- gas-phase reaction e + SiBr → Si⁺ + Br + 2e: r²SCAN-D4//ωB97X-D3(BJ) (remark: not checked against measurements) Eth (thermochemical, 0 K) 12.14 eV
- layered hexagonal Al0.83Sc0.17N alloyed with Ga (8.33% of the cation sublattice), flat layers imposed, stress-free, one quasi-random Al36Sc8Ga4N48 cell: r²SCAN+rVV10 unit-cell edge length a 3.362 Å, c-axis lattice parameter 4.246 Å
- amorphous Ga-Zn oxide (Ga:Zn = 1:5), O atom (bonded to 4 Zn; 2.79 Å from the defect) at an O vacancy holding two H (charge 0; as two H on metals; the missing O was bonded to 2 Ga and 1 Zn; nearest metals Ga at 1.7 Å, Zn at 1.9 Å, Ga at 2.9 Å, Zn at 3.4 Å and Zn at 3.6 Å): HSE06 on r²SCAN geometries (remark: such values missed their lab check; a learned potential made the glass; includes a lasting rearrangement of the glass) ¹⁷O quadrupole coupling constant (C_Q) -1.56 MHz
- Ca2Pd2Ga (space group C2/c), r2SCAN structure, axes b < c < a: LAK + Boltzmann transport with a constant mean free path (remark: not checked against measurements) transverse orbital magnetoresistance ratio averaged over three axes for field times mean free path of 100 T nm 2.3 %, transverse orbital magnetoresistance ratio averaged over three axes for field times mean free path of 1000 T nm 46 %, longitudinal orbital magnetoresistance Δρ/ρ at Bℓ = 100 T nm, averaged over three axes 1.1 %, longitudinal orbital magnetoresistance Δρ/ρ at Bℓ = 1000 T nm, averaged over three axes 24 %